First-principles data

- triclinic C₁₃H₂₂N₂O₂ (P-1): r2SCAN+rVV10 electron effective mass m* 3.50 m0
- cubic WN₂ (tungsten dinitride) (Fd-3m): r2SCAN avg. Bader charge (W) 2.64 e, avg. Bader charge (N) -1.32 e